Simulation summary

Within PET-OMAD-S (machine-learned potential), a neutral As-on-Ga antisite defect (next to 1 As and 3 Sb) in InGa4As2Sb3 [Cm] (30-atom cell, μi = μi(pure element)) is found to have a formation enthalpy of 1.33 eV. Within PBEsol+D3(BJ), Cl incorporated on the S sublattice in MgCdSTe [I2_12_12_1] (sublattice concentration 1/8) (remark: doubtful: it includes the strain energy of another functional's geometry) is found to have a substitutional energy of 0.87 eV. A neutral U vacancy (site 1 of 2) in SrCaU2O8 [P2/m] (24-atom cell) was studied in HSE06, where its calculated occupied-unoccupied gap equals 3.014 eV, its net spin magnetization integrated over the cell equals 2 μB and its maximum local spin moment equals 0.870 μB. HfSe5 [Cmcm] was studied in BEEF-vdW, where its lowest Γ-point phonon frequency excluding acoustic modes (imaginary reported as negative) equals 19.86 cm^-1. Within CAM-B3LYP, a neutral Ge-on-Co antisite defect (site 2 of 2) in clinopyroxene CoGeO3 (calculated in a cell of 40 atoms) is found to have a calculated largest spacing between adjacent energy levels near the Fermi level of 5.724 eV, a calculated occupied-unoccupied gap of 5.724 eV, a net spin magnetization integrated over the cell of 21 μB and a maximum local spin moment of 2.701 μB. Within r²SCAN+rVV10, Nb incorporated on the Ti sublattice in TiCu2 [P6/mmm] (sublattice concentration 1/9) is found to have a density of states within about 0.4 eV of the Fermi energy of 0.595 states/eV per atom. Within rVV10, a neutral S vacancy (site 2 of 3) in Ti2Pt2S3Se5 [Pm] (24-atom cell, from the pure elements) is found to have a formation enthalpy of 1.85 eV. NbVO5 [Pnma] was studied in r2SCAN, where its E_f equals -2.72 eV per atom. CaFeCoC2 (100) [I-4m2] (10.2-Å-thick slab) was studied in r²SCAN+rVV10 (remark: doubtful: it includes the strain energy of another functional's geometry), where its surface energy equals 2.40 J/m². PtPd3In4 [R3] was studied in r²SCAN+rVV10, where its density of states within about 0.4 eV of the Fermi energy equals 0.283 states/eV per atom. Within SG4, MgBeGe2P4 [I-4] is found to have an E_f of -0.21 eV per atom. Ag4Al3 (11-20) [R3m] (7.3-Å-thick slab) was studied in r²SCAN+D3(BJ), where its surface energy equals 1.30 J/m². Within r²SCAN+D3(BJ)-ATM, Sr2MgSn (110) [Fm-3m] (17.0-Å-thick slab) is found to have a work function φ of 2.88 eV. Within r2SCAN, Co3Cu2 (10-11) [R-3m] (8.5-Å-thick slab) is found to have a density of states within about 0.2 eV of the Fermi energy of 0.624 states/eV per atom, a DOS spin polarization near EF of -53.82 % and a maximum local spin moment of 2.030 μB. A neutral Zr vacancy in ZrCo5 [F-43m] (24-atom cell) was studied in LDA, where its density of states within about 0.4 eV of the Fermi energy equals 1.479 states/eV per atom, its DOS spin polarization near EF equals -66.27 %, its net spin magnetization integrated over the cell equals 29.16 μB and its maximum local spin moment equals 1.792 μB. Within r²SCAN+D4, CdZn3S2Se2 [Cm] is found to have a CBM effective mass of 0.15 mₑ.